Computed values

Q: What does r²SCAN+rVV10 give for the removal of one surface atom as InF(g) on bare InP(110) following fluorine adsorption, 1.4 × 10¹⁴ cm⁻² F added (1.47 nm² cell) (remark: not checked against measurements; an upper bound)?
A: The removal energy (at the easiest site found, with any ligands taken from the surface) is 2.77 eV.